| crystal | system | functional | remark | result |
|---|---|---|---|---|
| amorphous In-Ga-Zn-O (In:Ga:Zn = 1:3:6) | Zn atom (bonded to 4 O; 3.97 Å from the defect) at interstitial H (charge -1; as H on metal; nearest metals Ga at 1.6 Å, Zn at 2.1 Å, In at 2.7 Å, Zn at 3.2 Å and Ga at 3.3 Å) | r2SCAN | such values missed their lab check; a learned potential made the glass; usually not the lowest form at this charge; includes a lasting rearrangement of the glass | ⁶⁷Zn quadrupolar coupling constant C_Q -14.9 MHz; ηQ 0.86 |
| low-density amorphous InGaZnO4 (5.53 g/cm³) | Zn atom (neighbours O at 1.89 and 1.98 Å; H at 1.69 and 1.73 Å; nearest metal Zn at 2.95 Å; 1.69 Å from the defect) at an O vacancy holding two H (charge 0; as two H on metals; the missing O was bonded to 1 Ga and 2 Zn; nearest metals Zn at 1.7 Å, Ga at 2.2 Å, Zn at 2.6 Å, Zn at 3.3 Å and Ga at 3.7 Å) | LAK on r²SCAN geometries | such values missed their lab check; a learned potential made the glass; includes a lasting rearrangement of the glass | ⁶⁷Zn quadrupolar coupling constant C_Q 16.6 MHz; ηQ 0.54 |
| amorphous gallium zinc oxide with an atomic Ga:Zn ratio of 5:1 | Zn atom (neighbours O at 2.02, 2.14, 2.19 and 2.29 Å; H at 1.64 Å; nearest metal Ga at 2.91 Å; 1.64 Å from the defect) at an O vacancy holding one H (charge -1; as H on metal; the missing O was bonded to 2 Ga and 1 Zn; nearest metals Ga at 1.2 Å, Ga at 1.8 Å, Zn at 2.5 Å, Ga at 3.3 Å and Ga at 3.3 Å) | r2SCAN | such values missed their lab check; a learned potential made the glass; metals trap two of the electrons, and in HSE06 such forms are almost never as stable as charge +1 | ⁶⁷Zn quadrupolar coupling constant C_Q 28.6 MHz; ηQ 0.10 |
| amorphous In-Ga-Zn-O (In:Ga:Zn = 5:1:6) | Zn atom (bonded to 4 O; 2.50 Å from the defect) at interstitial H (charge -1; as a hydroxyl; nearest metals In at 2.2 Å, Zn at 2.4 Å, Zn at 2.5 Å, In at 2.5 Å and In at 2.9 Å) | HSE06 on r²SCAN geometries | such values missed their lab check; a learned potential made the glass; metals trap two of the electrons, and in HSE06 such forms are almost never as stable as charge +1; includes a lasting rearrangement of the glass | ⁶⁷Zn quadrupolar coupling constant C_Q 18.8 MHz |
| amorphous indium zinc oxide with an atomic In:Zn ratio of 2:1 | Zn atom (bonded to 4 O; 2.42 Å from the defect) at interstitial H (charge +1; as a hydroxyl; nearest metals Zn at 2.4 Å, In at 2.7 Å, In at 2.7 Å, Zn at 2.8 Å and In at 2.9 Å) | LAK on r²SCAN geometries | such values missed their lab check; a learned potential made the glass; includes a lasting rearrangement of the glass; the sign means little, as η is near 1 | ⁶⁷Zn quadrupolar coupling constant C_Q 21.4 MHz |
| amorphous gallium zinc oxide with an atomic Ga:Zn ratio of 1:5 | Zn atom (bonded to 4 O; 3.53 Å from the defect) at interstitial H (charge -1; as a hydroxyl; nearest metals Zn at 2.3 Å, Zn at 2.4 Å, Ga at 2.5 Å, Zn at 2.5 Å and Zn at 2.6 Å) | LAK on r²SCAN geometries | such values missed their lab check; a learned potential made the glass; it may ionize in a larger cell; metals trap two of the electrons, and in HSE06 such forms are almost never as stable as charge +1; includes a lasting rearrangement of the glass | ⁶⁷Zn quadrupolar coupling constant C_Q -16.1 MHz |
| amorphous In-Ga-Zn-O (In:Ga:Zn = 1:1:4) | Zn atom (bonded to 4 O; 3.78 Å from the defect) at an O vacancy holding one H (charge +1; as H on metal; the missing O was bonded to 1 Ga and 3 Zn; nearest metals Ga at 1.7 Å, Zn at 1.9 Å, Zn at 2.5 Å, Zn at 2.6 Å and Zn at 3.2 Å) | LAK on r²SCAN geometries | such values missed their lab check; a learned potential made the glass; includes a lasting rearrangement of the glass | ⁶⁷Zn quadrupolar coupling constant C_Q 11.9 MHz |
| amorphous In-Ga-Zn-O (In:Ga:Zn = 2:1:1) | Zn atom (bonded to 4 O at 1.91 to 2.13 Å), defect-free, quenched sample 5 | r2SCAN | such values missed their lab check; a learned potential made the glass | ⁶⁷Zn quadrupolar coupling constant C_Q 28.1 MHz; ηQ 0.40 |
| amorphous In-Ga-Zn-O (In:Ga:Zn = 2:1:2) | Zn atom (bonded to 4 O; 3.74 Å from the defect) at an O vacancy holding one H (charge +1; as H on metal; the missing O was bonded to 1 In, 1 Ga and 1 Zn; nearest metals Ga at 1.6 Å, Zn at 2.0 Å, In at 2.4 Å, Zn at 3.5 Å and Zn at 3.7 Å) | r2SCAN | such values missed their lab check; a learned potential made the glass | ⁶⁷Zn quadrupolar coupling constant C_Q -21.5 MHz; ηQ 0.55 |
| amorphous In-Ga-Zn-O (In:Ga:Zn = 1:3:2) | Zn atom (bonded to 5 O at 1.96 to 2.42 Å), defect-free, quenched sample 3 | LAK on r²SCAN geometries | such values missed their lab check; a learned potential made the glass | ⁶⁷Zn quadrupolar coupling constant C_Q 19.1 MHz |
| amorphous In-Ga-Zn-O (In:Ga:Zn = 1:1:2) | Zn atom (bonded to 4 O at 1.90 to 2.10 Å), defect-free, quenched sample 1 | r²SCAN with semicore states | such values missed their lab check; a learned potential made the glass | ⁶⁷Zn quadrupolar coupling constant C_Q 22.3 MHz |
| amorphous In-Ga-Zn-O (In:Ga:Zn = 3:1:2) | Zn atom (bonded to 4 O; 3.23 Å from the defect) at an O vacancy holding one H (charge -1; as H on metal; the missing O was bonded to 3 In and 1 Zn; nearest metals Zn at 1.7 Å, In at 2.1 Å, In at 2.4 Å, In at 2.5 Å and In at 3.5 Å) | HSE06 on r²SCAN geometries | such values missed their lab check; a learned potential made the glass; it may ionize in a larger cell; metals trap two of the electrons, and in HSE06 such forms are almost never as stable as charge +1 | ⁶⁷Zn quadrupolar coupling constant C_Q 27.4 MHz |